Simulation summary

Formula  Symmetry  Case  Theory  Workfunction [eV]
MgYNi2Ga2  P-3m1  (10-10) surface, 7.2 Å film  r²SCAN  3.96
Mo2CoB2  -  (100) film, about 11 Å thick, with Rh for the outermost Co  GGA-PBEsol  4.60